First-principles data

Calculations on C$_{3}$Mo$_{2}$V$_{2}$ (#160) (under an applied pressure of 16 GPa) with PBEsol+DMFT yield a largest screened d-shell local moment in the paramagnetic phase of 0.177 μ_B, a largest instantaneous d-shell moment m$_{inst}$ of 1.743 μ_B and an effective mass enhancement of 1.163.

With WC, we obtain for Mg$_{5}$Ni$_{3}$O$_{8}$ (#166) (uud spin arrangement) a magnetic moment of 0.12 Bohr magnetons per atom.

Calculations on CuMo$_{2}$Nb$_{3}$ (#123) with PBEsol (remark: without LO-TO splitting) yield a highest phonon wavenumber at q = 0 (without LO–TO splitting) of 243 cm⁻¹.

With LDA, we obtain for Co$_{2}$Si$_{2}$Ti (#139) a mean density of states in a window of roughly ±0.2 eV centred on E$_{F}$ of 0.535 states/eV per atom.

Calculations on AuCo$_{4}$Sn$_{5}$ (#123) with PBEsol yield a mean density of states in a window of roughly ±0.2 eV centred on E$_{F}$ of 0.805 states/eV per atom, a spin polarisation near the Fermi level of -42.30 % and a largest on-site spin moment of 0.650 μ_B.

Calculations on CoGe$_{2}$Ni$_{7}$Si$_{2}$ (#6) with r2SCAN yield a min. Ge–1NN distance of 2.327 Å and a d$_{max}$ from Ge to its first coordination shell of 2.776 Å.

With r2SCAN, we obtain for BaMoF6 (R-3) (+2.25% shear strain between [11-20] and [0001]) a magnetic moment of 0.25 Bohr magnetons per atom.

With MACE-MPA-0 (machine-learned potential), we obtain for Al$_{2}$LaMgNi$_{2}$ (#164) (remark: without LO-TO splitting) a highest phonon wavenumber at q = 0 (without LO–TO splitting) of 301 cm⁻¹.

With SOGGA11, we obtain for Co4Pt5 (I4/mmm) a magnetic moment of 0.98 Bohr magnetons per atom.

With PBEsol, we obtain for Ba$_{2}$O$_{9}$SrTi$_{3}$ (#38) ((010) in-plane biaxial strain of -3%) an electron band mass of 0.79 mₑ.

With rVV10, we obtain for C6H4Br2O2Te (Pc) an E$_{f}$ of -0.13 eV atom⁻¹.

Calculations on ε-indium sulphide ([11$\bar{2}$0]–[1$\bar{1}$00] shear strain: +5.4%) with r2SCAN yield a calculated smallest direct gap of 1.150 eV. When unstrained In2S3 (β, tetragonal, spinel type, I41/amd) is measured, the smallest direct gap is 2.03 eV.